Simulation summary

Q: What does ωB97X-D3(BJ) give for gaseous GaCl2(hmds)⁻ (doublet, anion of: (bis(trimethylsilyl)amido)dichlorogallium)?
A: The maximum Hirshfeld net spin (α − β) at any one chlorine centre is 0.10 and the Hirshfeld spin population on the bis(trimethylsilyl)amido ligand is 0.15.

Q: What does ωB97X-D3(BJ) give for gaseous TaCl4(NiPr2)⁻ (doublet, anion of: tetrachloro(diisopropylamido)tantalum)?
A: The maximum Hirshfeld net spin (α − β) at any one chlorine centre is 0.06 and the NiPr2 ligand Hirshfeld spin population is 0.01.